transition-state theory on rev-vdW-DF2//r2SCAN+rVV10 gives the etch step (*Si)3Si• + IF5(g) → (*Si)3SiF + IF4(g) (the dangling bond taking F from IF5) on F-terminated Si(111) with one F per top-layer Si atom (1.15 nm² cell) (remark: r2SCAN+rVV10 missed its lab check on barriers; semilocal DFT tends to lower or remove radicals' barriers) a log10 r (r in s⁻¹ per free site) from the gas phase at 1 Torr, 600 °C of 3.8.

transition-state theory on RPBE//r2SCAN+rVV10 gives the etch step (*N)2(*NH)SiBr + HF(g) → (*N)2(*NH)SiF + HBr(g) (HF replacing Br) on β-Si3N4(0001) with 6.0 NH2 and 6.0 NH per nm² (1.50 nm² cell) (remark: r2SCAN+rVV10 missed its lab check on barriers) a log₁₀ of the barrier-crossing rate (s⁻¹ per free site) from the gas phase at 250 °C and 1 Torr of -5.3, a log₁₀ of the barrier-crossing rate (s⁻¹ per free site) from the gas phase at 600 °C and 1 Torr of -1.7, a log10 of the rate constant in s⁻¹ for reaction from the adsorbed state at 25 °C of -8.8, a log10 of the rate constant in s⁻¹ for reaction from the adsorbed state at 250 °C of 0.8 and a log10 of the rate constant in s⁻¹ for reaction from the adsorbed state at 600 °C of 6.0.